Formula	Space group	System	Method	Remark	Result
D022 VPd3	-	point defect Fe_V, 1/8 substitution	DFT-PBEsol	-	D(E) averaged from about 0.4 eV below to about 0.4 eV above EF 0.899 states/eV per atom; spin polarisation near the Fermi level -4.00 %; highest spin magnetic moment among all atomic sites 3.248 Bohr magnetons
La2Pt5Zn5	Pmmm	point defect Fe_Pt (next to 6 Zn), 1/10 substitution	DFT-PBEsol	-	D(E) averaged from about 0.4 eV below to about 0.4 eV above EF 0.570 states/eV per atom; spin polarisation near the Fermi level -17.25 %; total spin magnetic moment of the cell 2.283 Bohr magnetons; highest spin magnetic moment among all atomic sites 2.563 Bohr magnetons
Zr2CrIr2CuAl2	P-4m2	neutral Cu-on-Ir antisite (site 1 of 2), 32-atom cell	r2SCAN+rVV10	-	D(E) averaged from about 0.4 eV below to about 0.4 eV above EF 0.297 states/eV per atom; spin polarisation near the Fermi level 51.63 %; total spin magnetic moment of the cell 13.99 Bohr magnetons; highest spin magnetic moment among all atomic sites 3.468 Bohr magnetons
PdPtS4	Fdd2	-	DFT (LDA)	-	D(E) averaged from about 0.4 eV below to about 0.4 eV above EF 0.514 states/eV per atom
anti-ThCr2Si2-type La2BiO2	-	point defect Lu_Bi, 1/5 substitution	DFT-PBEsol	doubtful: a missing or small moment may come from starting with too little spin, or none	D(E) averaged from about 0.4 eV below to about 0.4 eV above EF 0.220 states/eV per atom
Sc3CoCu2	P4/mmm	-	DFT-HSE06	-	D(E) averaged from about 0.4 eV below to about 0.4 eV above EF 0.530 states/eV per atom; spin polarisation near the Fermi level 6.80 %; highest spin magnetic moment among all atomic sites 1.621 Bohr magnetons
Ge2MnTe4	R-3m	-	r2SCAN+rVV10	-	D(E) averaged from about 0.4 eV below to about 0.4 eV above EF 0.365 states/eV per atom; spin polarisation near the Fermi level 52.12 %; highest spin magnetic moment among all atomic sites 4.003 Bohr magnetons
CaInB2O6	R-3	point defect Zn_In, 1/4 substitution	HISS	-	D(E) averaged from about 0.4 eV below to about 0.4 eV above EF 0.289 states/eV per atom
Ag5Pb2O6	P-31m	point defect B_i⁰, simulation box of 26 atoms	r2SCAN+SOC	-	D(E) averaged from about 0.4 eV below to about 0.4 eV above EF 0.062 states/eV per atom
IrNi2AgO6	R3	-	DFT (LDA)	-	D(E) averaged from about 0.4 eV below to about 0.4 eV above EF 0.790 states/eV per atom; highest spin magnetic moment among all atomic sites 0.017 Bohr magnetons
La4GaSb	C2/c	-	HSEsol	-	D(E) averaged from about 0.4 eV below to about 0.4 eV above EF 0.832 states/eV per atom
SrAu10Zn2	P-1	point defect V_Au⁰ (14-fold site), simulation box of 26 atoms	DFT-PBEsol	-	D(E) averaged from about 0.4 eV below to about 0.4 eV above EF 0.288 states/eV per atom
CoNi5S8	F-43m	point defect Se_S (next to 4 Ni), 6.25% Se substitution	DFT-PBEsol	-	D(E) averaged from about 0.4 eV below to about 0.4 eV above EF 0.580 states/eV per atom
SrHf14Si9	C2/m	middle pair	DFT-HSE06	-	D(E) averaged from about 0.4 eV below to about 0.4 eV above EF 0.399 states/eV per atom
Au2Ga2Sn	P63/mmc	point defect Si_Ga, 1/12 substitution	DFT-HSE06	-	D(E) averaged from about 0.4 eV below to about 0.4 eV above EF 0.272 states/eV per atom
Al4Zr2C5	R-3m	-	HISS	-	D(E) averaged from about 0.4 eV below to about 0.4 eV above EF 0.095 states/eV per atom
A15 Mo3Sn	Pm-3n	-	r2SCAN+D3(BJ)-ATM	-	D(E) averaged from about 0.4 eV below to about 0.4 eV above EF 0.548 states/eV per atom
LuAgSn	P31m	-	DFT-r2SCAN	-	D(E) averaged from about 0.4 eV below to about 0.4 eV above EF 0.156 states/eV per atom
MgAuBiTe3	P21/m	point defect Na_Mg, 1/4 substitution	DFT (LDA)	-	D(E) averaged from about 0.4 eV below to about 0.4 eV above EF 0.125 states/eV per atom
HfTiSe2Te2	P3m1	point defect Bi_Te (site 2 of 4), 1/12 substitution	DFT (LDA)	-	D(E) averaged from about 0.4 eV below to about 0.4 eV above EF 0.442 states/eV per atom
BaCaZn2Ga2	P-3m1	point defect V_Ba⁰, simulation box of 24 atoms	DFT-HSE06	-	D(E) averaged from about 0.4 eV below to about 0.4 eV above EF 0.391 states/eV per atom
ScNiSi3	Cmmm	point defect V_Si⁰ (site 3 of 3), simulation box of 50 atoms	DFT-r2SCAN	-	D(E) averaged from about 0.4 eV below to about 0.4 eV above EF 0.285 states/eV per atom
HfZr2TaSe8	C2/m	point defect Sb_Se (site 4 of 4), 1/16 substitution	HSE06+D3(BJ)	-	D(E) averaged from about 0.4 eV below to about 0.4 eV above EF 0.265 states/eV per atom
Ni3CuAl4	Pmmm	point defect V_Al⁰ (next to 4 Cu and 4 Ni), simulation box of 32 atoms	DFT-HSE06	-	D(E) averaged from about 0.4 eV below to about 0.4 eV above EF 0.264 states/eV per atom